{"compound": "Al₃Pd₂Co", "space_group": "P4/mmm", "method": "DFT-PBEsol", "average DOS within approximately ±0.4 eV of the Fermi level [states/eV per atom]": 0.415, "spin polarization around the Fermi energy [%]": 7.47, "maximum local spin moment [μB]": 0.456}
{"compound": "Sr2AlGeAs", "space_group": "P-1", "system": "Sn substituting for Ge, 1 in 6", "method": "DFT-PBEsol", "substitutional energy [eV]": -0.1}
{"compound": "Pd₅Zr₃", "space_group": "P4/mmm", "system": "neutral Zr-site vacancy (14-fold site), 32-atom supercell", "method": "r²SCAN+SOC", "average DOS within approximately ±0.4 eV of the Fermi level [states/eV per atom]": 0.566}
{"compound": "NaK₂P", "space_group": "P6₃mc", "method": "DFT-PBEsol", "remark": "doubtful: the gap is so narrow that the bands may be inverted", "directional harmonic mean hole mass ⟨1/mh*⟩⁻¹ [mₑ]": 1.339}
{"compound": "AgW₅", "system": "thin film exposing the (010) face, thickness ≈ 14 Å, indexed as {100} in the underlying cubic cell, Re substituted for the outermost W", "method": "DFT (LDA)", "average DOS within approximately ±0.2 eV of the Fermi level [states/eV per atom]": 0.914}
{"compound": "Y₂GeAs (001)", "space_group": "Cmcm", "system": "film 6.0 angstroms in thickness", "method": "DFT-r2SCAN", "work function Φ [eV]": 3.2}
{"compound": "Re₂Mo₂S₇Se", "space_group": "Pm", "system": "neutral S-site vacancy (site 1 of 7), 24-atom supercell", "method": "r²SCAN+D3(BJ)", "average displacement of first-nearest-neighbor atoms away from the defect site [Å]": -0.043, "maximum host-atom displacement [Å]": 0.160}
{"compound": "GaNiFe₂ inverse Heusler alloy (110)", "system": "film 6.0 angstroms in thickness", "method": "DFT-HSE06", "theoretical band-gap energy [eV]": 0.0}
{"compound": "MgCd2Cl6", "space_group": "C2/m", "system": "sheet, 2 layers", "method": "r²SCAN+D3(BJ)", "cleaving energy [J/m²]": 0.2}
{"compound": "Zn₂Sr₂Sb₂O", "space_group": "P6₃/mmc", "system": "B on the Zn site, site fraction 1/12", "method": "DFT-PBEsol", "remark": "doubtful", "net μ_spin per cell [μB]": 0.215, "maximum local spin moment [μB]": 0.008}
{"compound": "W₄NbS₁₀", "space_group": "Cm", "method": "rev-vdW-DF2", "average DOS within approximately ±0.4 eV of the Fermi level [states/eV per atom]": 0.241}
{"compound": "MgMnHfSe4", "space_group": "Imma", "system": "neutral Hf-on-Mn antisite, 28-atom cell", "method": "DFT-r2SCAN", "average DOS within approximately ±0.4 eV of the Fermi level [states/eV per atom]": 0.278, "spin polarization around the Fermi energy [%]": -4.01, "net μ_spin per cell [μB]": 5.032, "maximum local spin moment [μB]": 4.360}
{"compound": "Sc₂S", "space_group": "P6₃mc", "system": "neutral interstitial N atom, 24-atom supercell", "method": "DFT-r2SCAN", "maximum host-atom displacement [Å]": 0.186}
{"compound": "LiInSe2", "space_group": "I41/amd", "system": "Te substituting for Se, 1 in 16", "method": "PET-MAD-S 1.6 (machine-learned potential)", "substitutional energy [eV]": 0.8}
{"compound": "Sn₂Mo", "space_group": "I4/mcm", "method": "LAK", "average DOS within approximately ±0.4 eV of the Fermi level [states/eV per atom]": 0.405}
{"compound": "Ga₃In₂N₃As₂", "space_group": "Cm", "method": "DFT-PBEsol", "polycrystalline transverse sound velocity [km s⁻¹]": 2.712, "elastic-constant Debye temperature TD [K]": 353.0}